Calculated properties

## As2 Cr1 Ni1 Se6 (No. 5)
r2SCAN+rVV10 results
net magnetic moment μ: 0.2 Bohr magnetons per atom

## Fe3 Mn1 (No. 123)
DFT-PBEsol results
net magnetic moment μ: 1.8 Bohr magnetons per atom